DFT results

According to MACE-MPA-0 (machine-learned potential), cobalt monosilicide [Immm] has a volume of 11.3 Å³ per atom. According to PET-MAD-S 1.6 (machine-learned potential), LuPdCuSn [F-43m] has a formation energy of -0.63 eV/atom. At the r2SCAN level, SrZnC2O6 [R-3] shows a harmonic average of the effective mass of holes over crystal directions of 2.710 m_e. At the HISS level, KMg2Cd2Sb3 [R-3m] shows a computed min. direct gap of 1.115 eV and a harmonic average of the effective mass of holes over crystal directions of 0.158 m_e. According to PBE0, Ag3In2GaS6 [C2/m] (remark: doubtful: it includes the strain energy of another functional's geometry) has a mixing energy relative to AgGaS2 and AgInS2 in the R-3m structure of 8.262 meV per atom. According to r²SCAN+rVV10, Sn2TiS3Se3 [R3] has a computed VBM–CBM gap of 0.27 eV. According to HSE06, IrGa2 [Fm-3m] has a density of states N(E) averaged over approximately E_F ± 0.2 eV of 0.352 states/eV per atom and an average band velocity magnitude at E_F of 10.84 10⁵ m/s. According to BEEF-vdW, MnGaP2O8 [C2] (remark: doubtful) has a CBM effective mass of 6.61 m_e.